{"compound": "m-HfO2", "system": "oxygen-site nitrogen, 3-coordinate O site, mean O–Hf bond length 2.08 Å, spin-only moments 0 μB (charge +3) and 1 μB (charge +2), charge +2 in a higher-lying local minimum", "method": "DFT-HSE06", "remark": "one charge is never the lowest (negative U); a lower electronic state was found; one vibration describes it poorly; such values missed their lab check", "Huang Rhys factor (charge +3, from the geometry of charge +2)": 29, "effective phonon energy (charge +3, along the +3/+2 configuration coordinate) [meV]": 63, "Huang Rhys factor (charge +2, from the geometry of charge +3)": 120, "effective phonon energy (charge +2, along the +3/+2 configuration coordinate) [meV]": 32}
{"compound": "low quartz (O2Si)", "system": "oxygen vacancy, total spin moment of 0 μB in the +2 charge state and 1 μB in the +1 charge state", "method": "DFT-HSE06", "remark": "one charge is never the lowest (negative U); one vibration describes it poorly; such values missed their lab check", "Huang Rhys factor (charge +2, from the geometry of charge +1)": 64, "effective phonon energy (charge +2, along the +2/+1 configuration coordinate) [meV]": 32, "Huang Rhys factor (charge +1, from the geometry of charge +2)": 57, "effective phonon energy (charge +1, along the +2/+1 configuration coordinate) [meV]": 46, "emission width at 0 K (hole capture at charge +1) [eV]": 0.73}
{"compound": "beta-N4Si3", "system": "hydrogen interstitial, overall spin moment 1 μB when the defect charge is 0, 0 μB when it is -1, metastable arrangement when it is -1", "method": "HISS", "remark": "one charge is never the lowest (negative U); one vibration describes it poorly; such values missed their lab check", "Huang Rhys factor (charge 0, from the geometry of charge -1)": 41, "effective phonon energy (charge 0, along the 0/-1 configuration coordinate) [meV]": 56, "Huang Rhys factor (charge -1, from the geometry of charge 0)": 16, "effective phonon energy (charge -1, along the 0/-1 configuration coordinate) [meV]": 99, "emission width at 0 K (electron capture at charge 0) [eV]": 0.45, "emission width at 0 K (hole capture at charge -1) [eV]": 0.68}